orthorhombic Nb3GaC (Cmcm, #63), Hf_Nb defect (14-fold site), substituted fraction x = 1/18 | r2SCAN meta-GGA | ΔE_sub -0.3 eV